wurtzite AlN doped with Y (25% of all cation sites), with the dopants restricted to alternating c-planes, mechanically free, Al₃₆Y₁₂N₄₈ cell, lowest of the unconstrained pathways found for reversing the polarization of 48 formula units | HSE06 on r2SCAN+rVV10 geometries (remark: not checked against measurements) | activation barrier for ferroelectric switching: 58.3 meV per formula unit